Calculated properties

Task: estimate the r2SCAN+rVV10 result for the Mo/o-HfO2/Mo stack in short circuit ((001)-oriented Pca2_1 film, (110)-oriented metal) (8 cation planes thick, bcc Mo strained to fit the film, abrupt single-domain model, polarization counted from cubic fluorite, with 1/2 O removed and 1/2 N added for each outermost cation at its top interface, polarized away from the top interface, at the interface that the polarization points away from) (remark: not checked against measurements).
Answer: maximum height of the film's O atoms above its outermost cation plane 1.41 Å